Simulation summary

According to PBEsol, trigonal Cd4S3Se (P3m1) (under an applied pressure of 3 GPa) has a volume of 24.5 Å³/atom. According to PBEsol, monoclinic CoPt3Si4 (P2_1/m) (+2% isotropic strain within the (010) plane) has a calculated band gap of 0.00 eV. According to revPBE, orthorhombic SnGe2SiO8 (Cmm2) has a mean electron mass of 0.26 m_e. According to PBEsol, tetragonal Ni5PtFeMn (P4/mmm) has a net moment of 1.23 μB/atom.